As5P3 (P1), P1 order with 58% unlike pairs / r²SCAN+D3(BJ) / energy relative to the P1 ordering with 75% unlike pairs -9.401 meV/atom
tetragonal GeZrO<sub>3</sub> (No. 99) / DFT-PBEsol / computed lowest direct bandgap 2.204 eV
monoclinic CaTa<sub>2</sub>Sb<sub>2</sub>O<sub>11</sub> (No. 8) / vdW-DF-cx (remark: doubtful: it includes the strain energy of another functional's geometry) / E<sub>form</sub> -2.2 eV per atom
tetragonal TlInTe<sub>2</sub> (No. 140), (100) plane strained biaxially by -3%, remaining dimensions unchanged / LDA (VWN) / computed band-gap energy 0.4 eV; vs experiment: unstrained TlInTe2 (I4/mcm): band gap = 0.86 eV (indirect)